Crystal  Symmetry  System  Functional  Remark  Vacuum work function [eV]
tetragonal CuSb2Y  P4/nmm, tetragonal  (100) face, 10.6 Å thick  r2SCAN  -  4.4
orthorhombic ClOTi  Pmmn, orthorhombic  2D sheet, layer count 2  LDA  -  5.5
hexagonal CrIr  P-6m2, hexagonal  (11-20) face, 6.6 Å thick  TM  -  4.6
Z-phase CrNTa  P4/nmm, tetragonal  (100) face, 4.5 Å thick  r2SCAN  doubtful  4.3